Crystal	Symmetry	Case	Functional	Remark	Result
Pd2CoNi	P-6m2	on the lattice of Fe2CoNi	DFT-PBEsol	-	average band velocity magnitude at E_F 3.412 10⁵ m/s; maximum atom-resolved spin moment 1.752 μB; ħω_p (directional average) 7.175 eV; ω_p (basal plane) 7.484 eV; intraband plasma energy for polarisation parallel to the c axis 6.510 eV; ρ × λ (directional average) 5.070 10⁻¹⁶ Ω m²
AlInN2	P-4m2, No. 115	-	DFT-r2SCAN	-	m_h* (harmonic average over directions) 0.387 m0
MgLaCr5	Pnma	-	DFT-PBE	-	maximum atom-resolved spin moment 2.010 μB
cadmium diiodide	-	atomically thin sheet	DFT-PBEsol	-	lowest optical phonon frequency at Γ (imaginary shown as negative) 53.26 1/cm
Pb2TiNbO6	P4/mmm, No. 123	at 5 GPa	rev-vdW-DF2	-	atomic volume 12.8 Å3/atom
Zr4Co4BiSb3	P-43m, No. 215	-	DFT-r2SCAN	-	calculated direct gap E_g,dir 1.339 eV
CdSnSeTe	R3m, No. 160	-	DFT-r2SCAN	-	electronic density of states near the Fermi level (within about 0.2 eV) 0.088 states/eV per atom
WMoSe3Te	Imm2, No. 44	-	PBE+D3(BJ)	doubtful	CBM effective mass 0.48 m0
Ta3Hf3C2N	P3, No. 143	-	DFT-r2SCAN	-	atomic volume 14.6 Å3/atom
Sc2GaN3	P-3m1	on the lattice of Sc2InN3	HSEsol	-	calculated direct gap E_g,dir 3.137 eV
BaCaMn2O6	P-6m2	-	DFT-PBE	-	mass per unit volume 4.877 g/cm^3; average nearest-neighbour interatomic distance 2.087 angstrom; cell length a 5.547 angstrom; c-axis length 4.898 angstrom; mean Ca-site bond distance (CN = 12) 2.886 angstrom
NbMoCN	P3m1, No. 156	62% unlike-species pairs, P3m1 ordering	DFT-PBE	-	mass per unit volume 8.478 g/cm^3; average nearest-neighbour interatomic distance 2.175 angstrom; cell length a 5.933 angstrom; c-axis length 5.522 angstrom
MgZnGe2O6	Pmc21	-	DFT-PBE	-	ΔE_f -1.75 eV atom⁻¹
Ta2VMn	P2/m, No. 10	-	SCAN	-	electronic density of states near the Fermi level (within about 0.2 eV) 0.928 states/eV per atom; average band velocity magnitude at E_F 3.925 10⁵ m/s
gallium orthoniobate	Cmmm, No. 65	+1% biaxial strain parallel to (001)	DFT-PBE	-	lowest optical phonon frequency at Γ (imaginary shown as negative) -56.27 1/cm; mean clamped-ion dielectric constant 5.662
CdZnTe2	Pmm2, No. 25	+1% biaxial strain parallel to (001)	DFT-PBE	-	m_h* (harmonic average over directions) 0.151 m0; strain energy E_s 0.843 meV per atom; direction-averaged in-plane stress σ_ip (positive for tension) 0.464 GPa
Mo2SSe3	P-6m2	-1.5% biaxial strain in the (0001) plane	PET-MAD-S 1.6+D3(BJ) (machine-learned potential)	-	atomic volume 19.4 Å3/atom
VNbO4	I-4m2	-	DFT-PBEsol	doubtful: differences from other cells or methods may come from unequal k-meshes, smearings or other settings	spin polarisation in the vicinity of the Fermi level 89.72 %
CdMgTe2	P4/mmm	-	PW91	-	atomic volume 28.1 Å3/atom
ZrTaN2	P4/mmm, No. 123	-	DFT-PBE	-	mass per unit volume 10.95 g/cm^3; average nearest-neighbour interatomic distance 2.249 angstrom; cell length a 3.181 angstrom; c-axis length 4.497 angstrom; mean Zr-site bond distance (CN = 6) 2.249 angstrom
calcium carbonate	Pnma, No. 62	+1% biaxial strain parallel to (010)	PBE+D3(BJ)	doubtful	m_h* (harmonic average over directions) 2.927 m0
vanadium(II) oxide	Cmcm, No. 63	-	DFT-HSE06	-	calculated bandgap energy 0.00 eV
TiBiCo2O6	R3, No. 146	-	DFT-r2SCAN	doubtful: it includes the strain energy of another functional's geometry	ΔE_f -1.73 eV atom⁻¹
Ta2NbVO10	Pm, No. 6	-0.8% biaxial strain parallel to (001)	DFT-r2SCAN	-	m_h* (harmonic average over directions) 2.582 m0; strain energy E_s 1.608 meV per atom; direction-averaged in-plane stress σ_ip (positive for tension) -2.229 GPa